Computed values

Re$_\text{Ag}$ in chalcopyrite AgAlTe$_2$ (1/8 substitution) was studied in r2SCAN, where its total spin moment per cell equals 2 μB and its maximum spin magnetic moment on a single atom equals 1.222 μB. Cd$_\text{Li}$ in Li1 Ni2 P2 [#139] (1/5 substitution) was studied in r²SCAN+SOC, where its ΔE$_{sub}$ equals 1.8 eV.